We ran rev-vdW-DF2 on an ordered monolayer of the phosphonic acid C6H7O3P (R-PO(OH)2 → RPO3* + H2, R = phenyl) on (100) face of bare copper (areal density 3.94 nm⁻², 2-molecule supercell) (remark: this kind of calculation missed its lab check) and found that its monolayer thickness (from the uncoated surface's top atom to the molecules', not counting H) is 6.8 Å.

We ran rev-vdW-DF2 on an ordered monolayer of the carboxylic acid C5H10O2 (R-COOH → RCOO* + ½ H2, R = butyl) on (110) face of bare molybdenum (areal density 3.58 nm⁻², 1-molecule supercell) (remark: this kind of calculation missed its lab check; a carboxylate has bent over, and binds through its carbon too) and found that its monolayer thickness (from the uncoated surface's top atom to the molecules', not counting H) is 5.1 Å.

We ran rev-vdW-DF2 on an ordered monolayer of the sulfonic acid C12H26O3S (R-SO3H → RSO3* + H*, R = dodecyl, H* on a surface anion) on bare monoclinic HfO₂(001) substrate (areal density 3.79 nm⁻², 1-molecule supercell) (remark: this kind of calculation missed its lab check) and found that its monolayer thickness (from the uncoated surface's top atom to the molecules', not counting H) is 12.2 Å.